Calculated properties

PBEsol gives ZrTiNi2Ge4 in P4mm (at 5 GPa) a lowest optical phonon at the zone centre (negative if imaginary) of 102.9 cm⁻¹.
r2SCAN gives ordered BaGe₀.₅Si₀.₅N₂ in I-4, #82 (remark: without LO-TO splitting) a top optical phonon of 885 cm⁻¹.
revM11 predicts that V₂Mg₂O₇ in C2/m, #12 (-1.5% (100) biaxial strain) has a calculated band gap of 9.80 eV.
r2SCAN predicts that Ni₄AuPdRh₂Ge₄ in I4mm, #107 (+0.8% (001) biaxial strain) has a strain normal to the (001) plane of -0.732 %.
PBEsol predicts that Zn₄BeS₄Se in Imm2, #44 has a volume of 18.7 Å³ per atom.
PBEsol gives ordered In₀.₂₅Ga₀.₇₅P in R3m, #160 a calculated band gap of 1.00 eV.
LDA predicts that SnV₂ in I4/mmm, #139 (at p = 3 GPa) has a volume of 14.7 Å³ per atom.
PBEsol gives Zn₂BeCdS₄ in P3m1, #156 a hole mass (harmonic mean over directions) of 0.550 m_e, a shear modulus (Hill average) of 30.33 GPa, a Young's modulus (Hill average) of 80.15 GPa, an elastic constant C11 of 109.6 GPa and an elastic constant C12 of 53.23 GPa.